Zn4SSe2Te (R3m); PBEsol; ΔE<sub>f</sub>: -0.60 eV/atom
ZrAl<sub>2</sub>SrO<sub>6</sub> (R32, No. 155); r2SCAN; ΔE<sub>f</sub>: -3.29 eV/atom
AgAlClBr3 (P1); HSE06; ΔE<sub>f</sub>: -1.17 eV/atom
Ga7P2N4Sb (R3m); LDA (remark: doubtful: it includes the strain energy of another functional's geometry); ΔE<sub>f</sub>: -0.30 eV/atom